DFT results

monoclinic zirconium oxide (P21/c), nearest-neighbor v_{O}–Ta_{Zr} pair, charge 0, spin 1/2, on the O site with 4 Zr at a mean 2.21 Å, about C1 symmetry, nucleus: Ta with 6 O at 2.03 to 2.22 Å, part of the defect and with the most spin by PBEsol on HSE06 geometries (remark: transition-metal guests' couplings missed their lab check; the orbital term is left out, and may be large; the isotropic part lacks core polarization) => A_dip(¹⁸¹Ta) (A∥ = A_iso + 2A_dip) -43.5 MHz